## Si at the Σ3 (112)[1-10] symmetric tilt grain boundary in bcc Mo, one solute atom per 0.73 nm²
RPBE results
remark: only its sign in r2SCAN was checked against measurements
change in ideal work of separation per segregant atom, Rice-Wang thermodynamic model, segregant remaining at its as-fractured site (negative if embrittling): -1.11 eV